rutile TiO2 with 2 Al for Ti and 1 O vacancy in 8 formula units, lowest arrangement found, (110) film at -1% biaxial strain, space group Cm, the ideal rutile cell's axes a ≤ b, single domain at 0 K and fixed strain / LDA (remark: the same calculation in r2SCAN+rVV10 missed its lab check; undoped rutile TiO2 comes out much too soft) / permittivity between fields of ±1 MV/cm (normal to the film): 29.7 / polarization induced by 1 MV/cm (normal to the film, in the stiffer sense): 2.39 μC/cm² / energy density stored at 1 MV/cm (normal to the film, in the stiffer sense): 1.17 J/cm³
rutile TiO2 with 1 La for Ti and 1 P for Ti in 8 formula units, lowest arrangement found, stress-free, space group P1, the ideal rutile cell's axes a ≤ b, single domain at 0 K and fixed strain / PBEsol (remark: the same calculation in r2SCAN+rVV10 missed its lab check; the rutile cell is partly reconstructed; undoped rutile TiO2 comes out much too soft) / permittivity between fields of ±1 MV/cm (along c): 27.3 / polarization induced by 1 MV/cm (along c, in the stiffer sense): 2.32 μC/cm² / energy density stored at 1 MV/cm (along c, in the stiffer sense): 1.16 J/cm³ / polarization induced by 1 MV/cm (along c, in the softer sense): 2.33 μC/cm² / energy density stored at 1 MV/cm (along c, in the softer sense): 1.16 J/cm³
coherent, periodic (111) multilayer of perovskite-phase SrTiO₃ and CaZrO₃, 3 and 1 cation planes in turn, stress-free, space group R3, pseudocubic axes a ≤ b ≤ c, single domain at 0 K and fixed strain / r²SCAN+rVV10 with PBEsol's Born charges and ε∞ (remark: this method missed its lab check; the cell is polar, so this may be a frozen ferroelectric's response; omits the quantum motion that keeps real SrTiO3 non-polar) / permittivity between fields of ±1 MV/cm (normal to the layers): 69.2 / polarization induced by 1 MV/cm (normal to the layers, in the stiffer sense): 5.15 μC/cm² / energy density stored at 1 MV/cm (normal to the layers, in the stiffer sense): 2.48 J/cm³ / polarization induced by 1 MV/cm (normal to the layers, in the softer sense): 6.93 μC/cm² / energy density stored at 1 MV/cm (normal to the layers, in the softer sense): 3.67 J/cm³
8-formula-unit SrTiO₃ perovskite supercell with 7 Sn substituted for Ti, single stress-free SQS, space group P1̄, pseudocubic axes a ≤ b ≤ c, single-domain response at 0 K and constant strain / PBEsol (remark: not checked against measurements; omits the quantum motion that keeps real SrTiO3 non-polar) / permittivity between fields of ±1 MV/cm (along a): 22.9 / polarization induced by 1 MV/cm (along a): 1.94 μC/cm² / energy density stored at 1 MV/cm (along a): 0.97 J/cm³